formula & space group & system & functional & mean nearest-neighbour (NN) distance of barium for a coordination number of 16 [angstrom] & mean nearest-neighbour (NN) distance of strontium for a coordination number of 16 [angstrom] \\
\hline
monoclinic BaSrCu6Si2 & P21/m & superlattice period 2 + 2 & r2SCAN meta-GGA & 3.344 & 3.221 \\